We ran PET-OMat-S (machine-learned potential) on U₃Ru₂RhSn₃ (P6̄) and found that its bulk modulus is 125 GPa.
We ran r²SCAN+D3(BJ)-ATM on a neutral Cu vacancy in CsCuC2 (P42/mmc) (32-atom cell) (remark: doubtful: differences from other cells or methods may come from unequal k-meshes, smearings or other settings) and found that its largest spin moment on one atom is 0.147 μB.
When a Ga substitutional on Zn (next to 6 Ag and 4 Zn) in SrAg₇Zn₅ (C2) (1 out of 10) is calculated with PBEsol, the density of states within about 0.4 eV of the Fermi level is 0.334 states/eV per atom.
We ran LDA on a neutral N-on-C antisite in Hf2Zr2CN3 (R-3m) (32-atom cell, from the pure elements) (remark: doubtful: it includes the strain energy of another functional's geometry) and found that its defect formation energy is -2.7 eV.
When a neutral Fe vacancy defect (site 1 of 2) in FeNi₂ (P6̄2m) (periodic cell with 27 atoms) is calculated with r²SCAN, the mean outward shift of the defect site's first shell of neighbours is -0.076 Å and the largest shift of a host atom is 0.399 Å.
We ran PBEsol on SrScSb (P4/nmm) and found that its lowest optical phonon at the zone centre (negative if imaginary) is 73.41 cm⁻¹.
When the (100) surface of MgZn3O4 (Cmcm) (7.8 Å film) is calculated with SevenNet-l3i5 (machine-learned potential), the surface energy is 2.4 J/m².
When Cs₂WClBr₅ (I4mm) is calculated with HSE06 (remark: doubtful: it relaxed to a cell whose proportions differ from the given one's by over 8%), the density of states within about 0.4 eV of the Fermi level is 0.178 states/eV per atom.
When Ba₂CdSb₂ (Cmc2₁) is calculated with r²SCAN+SOC, the mean electron mass is 0.20 electron masses.
We ran r²SCAN on a W substitutional on Zr in monoclinic zirconium(IV) oxide (1 out of 8) and found that its net spin moment of the cell is 2 μB.
We ran r²SCAN+D3(BJ) on a Br substitutional on S (site 5 of 8) in TaNb₂WS₈ (R3m) (1 out of 24) and found that its lattice constant a is 3.291 Å, its lattice constant c is 73.25 Å, its mean distance from the doped site to its 3 nearest neighbours is 2.659 Å and its change in volume per atom is 0.722 %.
When a (001)-oriented NaMoF₆ surface (Fm3̄m) (thickness t = 12.5 Å) is calculated with HSE06, the largest spin moment on one atom is 0.856 μB.